Calculated properties

compound & space group & system & theory & remark & specific surface energy [J m-2] \\
\hline
CoSc2AsI2 & P3m1 & (01-13) surface, no spin & r2SCAN+rVV10 & may be polar & 0.71 \\
CeIn(BO$_3$)$_2$ & R-3, no. 148 & (10-14) facet & r2SCAN & - & 0.79 \\
Ba$_2$In$_2$Te$_3$ & R-3m, no. 166 & (10-14) facet & r2SCAN+rVV10 & - & 0.36 \\
TiV$_4$MnRu$_2$ & P4/mmm, no. 123 & (102) facet & r2SCAN & - & 2.81 \\
Gd$_7$AlNbV$_7$O$_{32}$ & Cm, no. 8 & (20-1) facet & r2SCAN & may be polar & 0.76 \\
AgNO$_3$ & Pbca, no. 61 & (001) facet & r2SCAN+rVV10 & - & 0.39 \\
Ba$_2$RuH$_6$ & Fm-3m, no. 225 & (551) facet & r2SCAN+rVV10 & - & 0.73 \\
CsYO$_2$ & R-3m, no. 166 & (0001) facet & r2SCAN+rVV10 & may be polar & 1.94 \\
Tl2Te & P-3m1 & (10-13) surface & r2SCAN+rVV10 & - & 0.33 \\
gamma-Ge$_3$N$_4$ & - & (310) facet & r2SCAN & - & 2.00 \\
PbBr$_2$ & Pca2$_1$, no. 29 & (010) facet & r2SCAN+rVV10 & - & 0.26 \\
Ni2Pt3 & P4/m & (211) surface & r2SCAN & - & 1.69 \\
Mg$_4$CdTe$_5$ & I-4, no. 82 & (120) facet & r2SCAN+rVV10 & - & 0.45 \\
ZnZrSn5O13 & C2/m & (40-3) surface & r2SCAN & may be polar & 1.16 \\
CdS2 & Pbca & (010) surface & r2SCAN+rVV10 & - & 0.49 \\
RbDySe2 & R-3m & (0001) surface & r2SCAN+rVV10 & - & 0.60 \\